DFT results

CaVxFe1−xO3 (x = 0.5) (Pnma, No. 62), disordered solid solution | r2SCAN+U | average nearest-neighbor distance d(V–O): 1.93 angstrom | average nearest-neighbor distance d(Fe–O): 2.02 angstrom
MgBeS2 (I-42d, No. 122), Tm_Mg center, at the chemical potential limit most favorable to the defect | r2SCAN with HSE06 band edges (remark: further charges may be stable) | defect formation enthalpy with the Fermi energy at midgap: 0.74 eV